crystal	symmetry	case	functional	remark	result
TiMoNi₄Si₉	Cm, no. 8	cobalt atom occupying a nickel lattice site (site 4 of 4), substituted fraction x = 1/12	HSE06	-	density of states within about 0.4 eV of the Fermi energy 0.263 states/eV per atom
LaYSbTe	R3m	Pb substituting for Sb, 1 in 7	LDA	-	density of states within about 0.4 eV of the Fermi energy 0.397 states/eV per atom
Hf6NiSi2	P-62m	-	SG4	-	density of states within about 0.4 eV of the Fermi energy 0.871 states/eV per atom
CuNi5Te8	I-4m2	-	AM05	-	density of states within about 0.4 eV of the Fermi energy 0.644 states/eV per atom
La₂Ir₃RhSi₄	P4̄m2, no. 115	-	LAK	-	density of states within about 0.4 eV of the Fermi energy 0.358 states/eV per atom
Mg₄Pd₂Sn₅	P2/m, no. 10	antimony atom occupying a tin lattice site (site 2 of 3), substituted fraction x = 1/15	PBEsol	doubtful: the cells may differ in a second way, such as a distortion that only some of them made, so their differences needn't come from the stated change	density of states within about 0.4 eV of the Fermi energy 0.411 states/eV per atom
TiSn₃S₄Te₄	C2, no. 5	niobium atom occupying a tin lattice site (next to 2 S and 4 Te), substituted fraction x = 1/6	PBEsol	-	density of states within about 0.4 eV of the Fermi energy 0.383 states/eV per atom
PtSTe	P2₁/m, no. 11	neutral platinum vacancy, 24-atom supercell	rev-vdW-DF2	-	density of states within about 0.4 eV of the Fermi energy 0.353 states/eV per atom
La₃Au₂Cu₄	C2/m, no. 12	-	PBEsol	-	density of states within about 0.4 eV of the Fermi energy 0.679 states/eV per atom
Mg₂ZrPt₃	P4/mmm, no. 123	-	HISS	-	density of states within about 0.4 eV of the Fermi energy 0.345 states/eV per atom
Sc₄TeS₃Se	P1̄, no. 2	-	PBEsol	-	density of states within about 0.4 eV of the Fermi energy 0.415 states/eV per atom; energy of mixing ΔE_mix (reference states: Sc₄Te₄Se and Sc₄S₄Se, both in space group C2/m) 8.304 meV atom⁻¹
Ti2MoGe6	C222	Ta substituting for Ti, 1 in 8	HSE06	-	density of states within about 0.4 eV of the Fermi energy 0.275 states/eV per atom
Y2ScAu2	P4/mbm	neutral O interstitial, 30-atom cell	HSE06	-	density of states within about 0.4 eV of the Fermi energy 0.844 states/eV per atom
Mo2VSnS8	P3m1	-	rVV10	-	density of states within about 0.4 eV of the Fermi energy 0.204 states/eV per atom; spin polarization P close to the Fermi level -25.27 %; maximum atom-resolved spin moment 0.803 Bohr magnetons
1T-TaS₂	P3̄m1, no. 164	oxygen atom occupying a sulfur lattice site, dopant: O, 5.56%	SCAN+rVV10	doubtful: the cells may differ in a second way, such as a distortion that only some of them made, so their differences needn't come from the stated change	density of states within about 0.4 eV of the Fermi energy 0.358 states/eV per atom
La2Pd3InSn4	P-4m2	-	HISS	-	density of states within about 0.4 eV of the Fermi energy 0.309 states/eV per atom
In₅Se₈	I4̄m2, no. 119	neutral selenium vacancy (3-fold site), 26-atom supercell	LDA	-	density of states within about 0.4 eV of the Fermi energy 0.181 states/eV per atom
La₂AgAl₇	P4mm, no. 99	-	SCAN+rVV10	-	density of states within about 0.4 eV of the Fermi energy 0.356 states/eV per atom
In4Al2P3Sb3	R3	-	TPSS	-	density of states within about 0.4 eV of the Fermi energy 0.091 states/eV per atom
C11b MoGe₂	-	lead atom occupying a molybdenum lattice site, substituted fraction x = 1/9	LDA	-	density of states within about 0.4 eV of the Fermi energy 0.337 states/eV per atom
TiMoC	R3m, no. 160	neutral carbon vacancy (site 2 of 2), 24-atom supercell	PBEsol	-	density of states within about 0.4 eV of the Fermi energy 0.752 states/eV per atom
Mn₄AlC₂As	P6̄m2, no. 187	-	r²SCAN	-	density of states within about 0.4 eV of the Fermi energy 0.445 states/eV per atom; spin polarization P close to the Fermi level -20.09 %; maximum atom-resolved spin moment 2.443 Bohr magnetons
Cs₂RbTiF₆	I4/m, no. 87	oxygen atom occupying a fluorine lattice site (6-fold site), substituted fraction x = 1/18	r²SCAN	doubtful: the run may have ended in a false, metastable or unconverged electronic or spin state	density of states within about 0.4 eV of the Fermi energy 0.258 states/eV per atom; spin polarization P close to the Fermi level 87.32 %
Sn₆Si₅C	Cm, no. 8	cobalt atom occupying a silicon lattice site (site 5 of 5), substituted fraction x = 1/15	r2SCAN+SOC	-	density of states within about 0.4 eV of the Fermi energy 0.156 states/eV per atom